Calculated properties

Crystal, Symmetry, Case, Method, Remark, Defect–defect interaction energy (negative if attractive) [eV]
trigonal cobalt aluminum cadmium silicide (Co6Al5CdSi3), P31m, dopant pair: middle, DFT-PBEsol, doubtful, -0.181
triclinic Sn2Si6C2Ge5P, P1, dopants on nearby sites, DFT-PBEsol, doubtful, 0.019
orthorhombic Zr-Ti-Pd-In compound Zr10Ti2PdIn3, Pmm2, distant dopant pair, hybrid DFT (HSE06), doubtful: it includes the strain energy of another functional's geometry, -0.089
triclinic Sc5CNCl7, P1, dopants on nearby sites, MS-B86bl, doubtful: it includes the strain energy of another functional's geometry, 0.193
LiSn7Se8, I4/mmm, far pair, DFT (r2SCAN), "doubtful: the k-mesh, or the interpolation on it, may be too coarse", 0.448
monoclinic Au2Pd16Mg9Ca9Si18, Cm, dopants on nearby sites, MACE-MPA-0 (machine-learned potential), -, -0.017
monoclinic tantalum palladium silicide (Ta9Pd25Si2), Cm, dopants on nearby sites, SevenNet-l3i5 (machine-learned potential), -, 0.164
triclinic In2Ag4B2PSe7, P1, dopant pair: middle, PBEsol+D3(BJ), doubtful: it includes the strain energy of another functional's geometry, -0.153